DFT results

rhombohedral MnMgN₂ (R3̄m, No. 166)
functional: DFT (r2SCAN)
average volume per atom: 9.0 Å³ per atom

CoAl2O4 (Fd-3m)
functional: r2SCAN+U
single-axis rms displacement u_rms (Co, 298 K): 0.063 Å
single-axis rms displacement u_rms (Al, 298 K): 0.058 Å
single-axis rms displacement u_rms (O, 298 K): 0.063 Å

orthorhombic TiHf₃Ba₄O₁₂ (Amm2, No. 38), at 600 K
functional: DFT (r2SCAN)
κph ∥ a: 2.6 W m-1 K-1
phonon thermal conductivity along b: 3.3 W m-1 K-1
c-axis phonon thermal conductivity kph: 3.3 W m-1 K-1

monoclinic VSnSrO₅ (C2/c, No. 15)
functional: r2SCAN+U and HSE06
electronic part of the relative permittivity (εel): 3.80
ionic part of the relative permittivity: 11.7
refraction index: 1.95
birefringence Δn: 0.121
reflectivity below the band gap: 0.104
electronic contribution to the polarizability: 12.7 Å³ per formula unit

tetragonal Au₂BaF₈ (I4̄, No. 82), p-type carriers
functional: r2SCAN with spin–orbit coupling
remark: The holes are so heavy that they may hop rather than move in bands, which the calculation assumes
(PF/τ)_max (300 K): 1.5 ×10¹⁰ W/(m K² s)
(PF/τ)_max (600 K): 1.2 ×10¹⁰ W/(m K² s)
(PF/τ)_max (900 K): 1.0 ×10¹⁰ W/(m K² s)

tetragonal HfBaN₂ (P4/nmm, No. 129), at 300 K
functional: DFT (r2SCAN)
κph ∥ a: 7.6 W m-1 K-1
phonon thermal conductivity along b: 7.6 W m-1 K-1
c-axis phonon thermal conductivity kph: 4.2 W m-1 K-1

double perovskite FeMn₂SbO₆, at 300 K
functional: r2SCAN+U
100 × F_cubic/F_harmonic at classical thermal displacements: 14
% of heat-carrying phonon scattering from 4ph processes: 23
Wigner coherence term as a percentage of total κL: 20

trigonal TiSr₃Ge₂O₉ (P3̄m1, No. 164)
functional: DFT (r2SCAN)
single-axis rms displacement u_rms (Sr, 298 K): 0.071 Å
single-axis rms displacement u_rms (Ti, 298 K): 0.056 Å
single-axis rms displacement u_rms (Ge, 298 K): 0.050 Å
single-axis rms displacement u_rms (O, 298 K): 0.078 Å